Simulation summary

At the optB88-vdW//rev-vdW-DF2 level, the reaction Mo(N(CH3)2)3(NH2)* + H* → Mo(N(CH3)2)2(NH2)* + HN(CH3)2* on Mo/N-terminated β-Mo2N(001) (remark: the same calculation in rev-vdW-DF2 missed its lab check; the saddle is only one stage's, and another may be higher; DFT didn't follow the whole path) shows an activation barrier from the separately adsorbed reactants of 1.76 eV.

At the rev-vdW-DF2 level, the RhCl(PF3)2* + Al* → Rh(PF3)2* + AlCl* step on the (100) surface of Rh (remark: this method missed its lab check; a bond is so stretched that an adsorbate may be little more than its pieces; the barrier may be far too high, as the path may not begin at the reactant's lowest pose) shows an activation barrier from the separately adsorbed reactants of 0.44 eV.

According to RPBE//rev-vdW-DF2, the reaction NH3* + F* → NH2* + HF* on Co/Si-terminated CoSi2(110) has an activation barrier from the separately adsorbed reactants of 1.45 eV.

At the r2SCAN+rVV10//rev-vdW-DF2 level, the reaction Ir(MeCp)(chd)* + O* → Ir(chd)* + cyclo[C(CH3)(O)CHCHCHCH]* on Ir(111) precovered with 5.0 O per nm² (1.61 nm² cell, chd: 1,3-cyclohexadiene) (remark: the same calculation in rev-vdW-DF2 missed its lab check on clean surfaces' barriers; the path may rise further; only an estimate, as no saddle converged) shows an activation barrier from the separately adsorbed reactants of 2.18 eV.

At the r2SCAN+rVV10//rev-vdW-DF2 level, the surface step CH$_2$C(O)CHC(O)O* + O* → CHC(O)CHC(O)O* + OH* on the (111) face of platinum (remark: the same calculation in rev-vdW-DF2 missed its lab check) shows an activation barrier from the separately adsorbed reactants of 1.72 eV.

At the rev-vdW-DF2 level, the Langmuir–Hinshelwood step RuF5* + Al* → RuF4* + AlF* on the (0001) surface of Ru precovered with 13.8 Al per nm² (simulation cell of 1.02 nm² in the surface plane) (remark: this method missed its lab check on clean surfaces' barriers; an adsorbed state may be short-lived; it may split as it lands; the surface itself rearranges; the barrier may be too high, as the path starts above the reactants' lowest state; further bonds break past the saddle) shows an activation barrier from the separately adsorbed reactants of 1.32 eV.

According to RPBE//rev-vdW-DF2, the reaction Zr(CH3)Cp2Cl* + H* → ZrCp2Cl* + CH4* on Al-terminated D023-ZrAl3(110) (remark: a lower minimum lies just before the saddle) has an activation barrier from the separately adsorbed reactants of 0.90 eV.

According to optB88-vdW//rev-vdW-DF2, ZrBr$_4$* + H* → ZrBr$_3$* + HBr* on the Si-terminated (021) surface of ZrSi$_2$, indexed with axes c < a < b (remark: the same calculation in rev-vdW-DF2 missed its lab check; the path's real top is probably higher; only an estimate, as no saddle converged) has an activation barrier from the separately adsorbed reactants of 2.08 eV.

At the RPBE//rev-vdW-DF2 level, the reaction HI* + O* → OH* + I* on Sc/Si-terminated ScSi(010) (axes c < a < b) shows an activation barrier from the separately adsorbed reactants of 0.03 eV.

At the RPBE//rev-vdW-DF2 level, the reaction Ni(CH2CHCH2)(Cp)* + H* → Ni(CH2CHCH2)* + CpH* on Si-terminated NiSi2(111) precovered with 5.2 H per nm² (slab cell with a surface area of 1.15 nm²) (remark: the barrier may be too high, as the path starts above the reactants' lowest state; the barrier may be too low, as DFT didn't follow the whole path; a lower path may have been missed; DFT didn't follow the whole path) shows an activation barrier from the separately adsorbed reactants of 1.39 eV.

According to rev-vdW-DF2, *MoI$_4$ + *H → *MoI$_3$ + *HI on MoSi$_2$(10$\bar{1}$1) (hexagonal, Si-terminated) (remark: this method missed its lab check; the surface itself rearranges; the path's real top is probably higher; only an estimate, as no saddle converged; further bonds break past the saddle) has an activation barrier from the separately adsorbed reactants of 1.17 eV.

At the r2SCAN+rVV10//rev-vdW-DF2 level, HfBr* + H* → Hf* + HBr* on Hf/N-terminated HfN(100) (remark: the same calculation in rev-vdW-DF2 missed its lab check; freeing the products takes more than this barrier; probably too high; only an estimate, as no saddle converged; a reactant or product has no intact minimum) shows an activation barrier from the separately adsorbed reactants of 3.64 eV.